Task: estimate the HSE06 result for the bismuth-tellurium pair (Bi$_\text{Si}$–Te$_\text{Si}$) in diamond cubic Si (charge 0, spin 1/2, about C3v symmetry, nucleus: Te with 3 Si at 2.57 to 2.58 Å and 1 Bi at 3.21 Å, part of the defect, 2.57 Å from the atom with the most spin) (remark: probably depends on the cell's size; the isotropic part lacks core polarization; in a test radical the isotropic part was over 25% off the all-electron value).
Answer: tellurium-125 principal hyperfine constant smallest in magnitude -1952 MHz, ¹²⁵Te A$_{yy}$ (principal hyperfine value intermediate in magnitude) -1952 MHz and tellurium-125 hyperfine principal value, largest by magnitude -2114 MHz